Calculated properties

When the aqueous equilibrium [Zn(C2H8N2)(H2O)4]²⁺ ⇌ [Zn(C2H8N2)(OH)(H2O)2]⁺ + H2O + H⁺ (ligand, in any protonation state: ethylenediamine) is calculated with ωB97M-V/C-PCM//B3LYP-D4 with no outer waters and a literature proton hydration energy (remark: the same calculation in ωB97M-V/SMD missed its lab check), the acid ionization constant (pK_a) at 25 °C is 6.7. When P incorporated on the O sublattice in InGaZnO₄ [#10] (ordered cation arrangement, at the O site with 3 In and 1 Zn nearest neighbours, mean distance 2.12 Å, net magnetization 0 μB in charge state +7 and 1 μB in charge state +6, metastable structure in charge state +6) is calculated with HISS (remark: it has rearranged away from the named sites; one charge is never the lowest (negative U); an unsure charge correction; such values missed their lab check), the E_rel (q = +7, from the q = +6 geometry) is 1.42 eV, the S_HR in charge state +7, from the geometry of charge state +6 is 68, the ħΩ (charge +7, +7/+6 configuration coordinate) is 18 meV, the ħΩ (charge +6, +7/+6 configuration coordinate) is 19 meV and the luminescence band width at 0 K for capture of a hole by the defect with charge +6 is 0.46 eV. When the gas-phase dissociation HfCl2(NEt2)⁻ → HfCl2 + NEt2⁻ is calculated with ωB97M-V//ωB97X-D3(BJ) (remark: not checked against measurements), the D(0 K) is 4.10 eV. We ran a collision-limit estimate on CCSD(T)//PBE0-D3(BJ) on the gas-phase reaction AsBr2 → AsBr + Br (remark: not checked against measurements) and found that its log10 of the upper-bound first-order rate constant (s⁻¹) in the high-pressure limit at 200 °C is -11.2, its log10 of the upper-bound first-order rate constant (s⁻¹) in the high-pressure limit at 300 °C is -6.5 and its log10 of the upper-bound first-order rate constant (s⁻¹) in the high-pressure limit at 400 °C is -3.2. We ran HSE06 on r²SCAN geometries on a Ga atom (bonded to 5 O; 3.91 Å from the defect) at an O vacancy (charge 0; the missing O was bonded to 1 In, 1 Ga and 1 Zn; nearest metals Ga at 1.4 Å, Zn at 2.0 Å, In at 2.0 Å, In at 3.3 Å and Zn at 3.4 Å) in a-InGaZnO (In:Ga:Zn = 2:3:1) (remark: such values missed their lab check; a learned potential made the glass) and found that its ⁷¹Ga C_Q is -9.3 MHz. We ran HSE06 + one-dimensional multiphonon theory on Cr at an interstitial site in diamond cubic Si (net spin moment: 5 μB for charge +1, 4 μB for charge 0) (remark: one charge would lose its carrier to a band; depends on the cell's size; near or past the s-wave limit, so it only shows fast capture; such values missed their lab check badly, and real capture can be far faster) and found that its σ_n(T = 300 K) for direct multiphonon capture of an electron at a defect of charge +1 is 4.8e-14 cm², its σ_n(T = 150 K) for direct multiphonon capture of an electron at a defect of charge +1 is 1.1e-13 cm², its σ_n(T = 450 K) for direct multiphonon capture of an electron at a defect of charge +1 is 2.9e-14 cm², its electron capture coefficient C_n at room temperature by direct multiphonon capture, initial charge state +1 is 1e-06 cm³/s and its local Arrhenius activation energy of the electron-capture cross-section σ_n at about 300 K, trap charge +1 before capture is -0.03 eV. We ran ωB97M-V//r²SCAN+rVV10 on the reaction N-H* + ZrCl4 → N-ZrCl3* + HCl (first ligand exchange) on β-Si₃N₄(0001) with 6.0 surface NH₂ and 6.0 surface NH species per square nanometre (surface cell area 1.50 nm²) (remark: not checked against measurements; other bonds change too) and found that its reactant adsorption energy (negative if bound) is -1.58 eV. When Ni incorporated on the Hf sublattice in baddeleyite-type HfO₂ (charge 0, spin 1, about C1 symmetry, nucleus: Ni with 6 O at 1.86 to 2.18 Å, part of the defect and with the most spin) is calculated with hybrid DFT (HSE06) (remark: transition-metal guests' couplings missed their lab check; the ground state is unsure; the orbital term is left out, and may be large), the ⁶¹Ni anisotropic hyperfine interaction constant b (A_∥ = a + 2b) is -33.9 MHz. We ran DFT (r2SCAN) on CsCl-type LiAg (remark: not checked against measurements) and found that its squared Drude plasma energy is 59.8 eV². We ran rev-vdW-DF2 on an ordered monolayer of the carboxylic acid C5H10O2 (R-COOH → RCOO* + ½ H2, R = butyl) on pristine (0001) facet of Ru (surface density 4.54 molecules per nm², 2 in each cell) (remark: not checked against measurements) and found that its monolayer formation energy per molecule from the uncoated substrate and the vapor (negative values favorable) is -1.72 eV, its ΔE_rxn per unit area (vs uncoated surface + gas, negative if exothermic) is -7.8 eV/nm² and its φ (uncoated substrate) is 5.34 eV. When Ru on Al's site in GaAl7N8 [Cm] (an ordered alloy, on the 4b site with 4 N neighbours at a mean 1.89 Å) is calculated with DFT (r2SCAN), the Ru–N nearest-neighbour bond length for charge +3 is 1.87 angstrom, the off-centre displacement of the Ru atom at charge +3 is 0.06 angstrom, the Ru–N nearest-neighbour bond length for charge +2 is 1.88 angstrom, the off-centre displacement of the Ru atom at charge +2 is 0.12 angstrom, the Ru–N nearest-neighbour bond length for charge +1 is 1.95 angstrom and the off-centre displacement of the Ru atom at charge +1 is 0.15 angstrom. We ran RPBE on rescaled PBEsol geometries on a self-supporting film (orientation (100), thickness 2.94 nm) of Pt [#225] (15-atomic-layer-thick film) (remark: this method missed its lab check on elements' work functions) and found that its Φ is 5.50 eV. When a Zn atom (bonded to 5 O; 2.94 Å from the defect) at an O vacancy (charge +2; the missing O was bonded to 2 In, 1 Ga and 1 Zn; nearest metals In at 2.4 Å, In at 2.5 Å, Zn at 2.6 Å, Ga at 2.8 Å and Zn at 2.9 Å) in amorphous In-Ga-Zn oxide (In:Ga:Zn = 2:1:3) is calculated with DFT (r2SCAN) (remark: such values missed their lab check; a learned potential made the glass), the C_Q(⁶⁷Zn) is 12.6 MHz and the η_Q is 0.66. When the perovskite polymorph of LaScO₃ (biaxially strained (001) film, ε = +1%, space group P21/m) is calculated with r²SCAN+rVV10 (remark: not checked against measurements), the mean bond distance around La is 2.523 angstrom, the minimum La bond distance d_min is 2.383 angstrom, the effective coordination number (ECN) of lanthanum is 6.5, the maximum atomic displacement of La relative to its ideal position is 0.26 angstrom, the mean bond distance around Sc is 2.108 angstrom and the minimum Sc bond distance d_min is 2.081 angstrom. We ran r²SCAN-D4//ωB97X-D3(BJ) on the polar dissociation of an isolated RhCl₂ molecule to RhCl⁺ and Cl⁻ by electron impact (remark: not checked against measurements) and found that its thermochemical onset at 0 K is 8.68 eV. We ran optB88-vdW//rev-vdW-DF2 on the reaction Pt(CH2CHCH2)2* + H* → Pt(CH2CHCH2)* + CH3CHCH2* on Si-terminated PtSi(011) (axes b < a < c) (remark: this method puts whole depositions too far uphill) and found that its surface reaction energy ΔE, each adsorbate in its own cell is -0.01 eV. When gaseous YI (name: yttrium monoiodide) is calculated with ωB97M-V//ωB97X-D3(BJ), the cation relaxation energy (E_relaxed − E_neutral geometry) is 0.01 eV and the E(anion, optimized) − E(anion, neutral geometry) is -0.21 eV. We ran rev-vdW-DF2 on splitting of molecularly adsorbed N₂ into 2 N adatoms on Al/Co-terminated CoAl(110) (remark: this method missed its lab check) and found that its reaction barrier measured from the adsorbed reactant is 2.13 eV and its transition-state level on the energy profile, with the gas-phase reactant as zero is 1.19 eV. When antipolar orthorhombic (Pbca) ZrO2 with Al on 6.25% of the cation sites and compensating vacancies on 1.56% of the O sites (clamped to the polar phase's (111) plane at -1% biaxial strain, in its own lowest orientation, one quasi-random Zr30Al2O63 cell) is calculated with DFT (r2SCAN) (remark: not checked against measurements; the polar phase is strongly distorted), the film energy relative to the polar orthorhombic phase (Pca2_1) film is 6.5 meV per formula unit. When an ordered monolayer of the amine C10H6F17N (R-NH2 → RNH2*, R = 1H,1H,2H,2H-perfluorodecyl) on bare monoclinic WO₃(001) substrate (surface density 3.69 molecules per nm², 2 in each cell) is calculated with BEEF-vdW on rev-vdW-DF2 geometries (remark: this kind of calculation missed its lab check; such changes were mostly too negative), the WF shift vs. uncoated substrate (flat-band vacuum-level step) is -0.57 eV. When the third intermediate in the aqueous cleavage of the Si-Si bond of SiH3-SiH3 (a cluster model of silicon) by F⁻ (3 further explicit waters, etchant at 1 mol/L, associative path; at this point: with the bond broken and a new group on the center) is calculated with ωB97M-V/SMD//B3LYP-D4, the IAO partial charge of the central Si is 1.06 e and the leaving Si atom charge (IAO) is -0.28 e. We ran DFT (r2SCAN) on an In atom (bonded to 5 O; to 6 O without the defect; 2.44 Å from the defect) at an O vacancy (charge +2; the missing O was bonded to 2 In and 2 Zn; nearest metals In at 2.4 Å, Zn at 2.7 Å, In at 2.8 Å, Zn at 3.2 Å and In at 3.6 Å) in a-InGaZnO (In:Ga:Zn = 2:1:2) (remark: not checked against measurements; a learned potential made the glass; includes a lasting rearrangement of the glass; without the cell's charged background, about 0.2 eV higher per unit of positive charge; with the core hole its sign may differ) and found that its In 1s binding energy shift without final-state effects, relative to the In average in the defect-free film is 0.14 eV and its initial-state chemical shift of the In 1s XPS binding energy from the same atom's defect-free value is 0.31 eV. We ran r²SCAN-D4//ωB97X-D3(BJ) on gaseous Cu(O2CH)2⁺ (singlet, cation of: bis(formato)copper) and found that its singlet–triplet electronic energy gap (E_T − E_S) is 1.14 eV. We ran r²SCAN molecular dynamics on a struck C lattice atom in SiC [#216] (4 Si nearest neighbours, 184-atom supercell at 0 K, initial velocity ~3° from [111] and 68° from the vector to one of those neighbours, aimed to miss the Si atom 3.2 Å ahead by 1.6 Å) (remark: not checked against measurements; from the kinematics of one head-on collision with a free atom) and found that its minimum xenon ion kinetic energy to reach the recoil threshold for any stable defect is 64.1 eV and its E_min of electrons to transfer E_d (any surviving defect) is 98.4 keV.